First-principles data

single Nb adatom on clean ZrN(100) by r2SCAN+rVV10 (remark: the program warned about an electronic state) => adatom–N bond length (shortest) at the lowest-barrier diffusion transition state 2.19 Å, adatom z coordinate at the saddle point of the easiest hop, with the clean surface's topmost atom at z = 0 1.73 Å, net atomic charge from Bader analysis at the saddle of the easiest hop 0.24 e, absolute Hirshfeld spin moment of the adatom at the saddle point of the easiest hop 0.95 μB